At the rev-vdW-DF2 level, a neutral Ru vacancy (site 1 of 2) in Ti6Ru7Al16 (space group Fm-3m) (29-atom cell) shows an average DOS within approximately ±0.4 eV of the Fermi level of 0.731 states/eV per atom.
At the PET-OMat-S (machine-learned potential) level, RhNi5Cr2 (space group I4/mmm) shows a Debye temperature ΘD from the average sound velocity of 496.6 K.
At the r²SCAN level, a (0001)-oriented surface of Fr3As (space group P6_3/mmc) (5.7 Å thick film) (remark: doubtful: the gap is so narrow that the bands may be crossed or inverted) shows a computed Eg^dir of 0.426 eV.
At the r2SCAN+D3(BJ) level, the point defect Sb_O in AgNCO (space group P2_1/m) (1 out of 8) (remark: doubtful: the result may have an error that comes from the set-up or the analysis) shows a largest local magnetic moment (spin contribution) of 0.122 μB.